Computed values

gas-phase reaction Al(N(CH3)2)2F → Al(N(CH3)2)(CH3N)F + CH3 by a collision-limit estimate on r²SCAN-D4//PBE0-D3(BJ) with Lindemann falloff (remark: not checked against measurements) -> log10 of the upper limit to the rate constant in s⁻¹ at 300 °C in 100 Pa of N₂ -10.0